First-principles data

NiAl in Pm3̄m, vacancy-mediated migration of indium, substitutional on the Al site, paired with V_Al by PBEsol on r2SCAN geometries (remark: the same calculation in r2SCAN missed its lab check; an upper bound) -> activation energy of diffusion at a fixed vacancy concentration 1.80 eV
WC in P6̄m2, vacancy-mediated migration of silicon, substitutional on the W site, paired with V_W by RPBE on r2SCAN geometries (remark: the same calculation in r2SCAN missed its lab check) -> activation energy of diffusion at a fixed vacancy concentration 2.52 eV
Al₃Sc in Pm3̄m, vacancy-mediated migration of zinc, substitutional on the Al site, paired with V_Al by PBEsol on r2SCAN geometries (remark: the same calculation in r2SCAN missed its lab check) -> activation energy of diffusion at a fixed vacancy concentration 1.05 eV
TiSi₂ in Fddd, vacancy-mediated migration of gallium, on the Si sublattice, in a pair with one Si vacancy, cell setting with a < b < c by RPBE on r2SCAN geometries (remark: the same calculation in r2SCAN missed its lab check) -> activation energy of diffusion at a fixed vacancy concentration 0.53 eV